{"formula": "tetragonal CoNi12Cu3", "sg": "P4/mmm", "xc": "GGA-PBEsol", "volume [Å³/atom]": 10.5}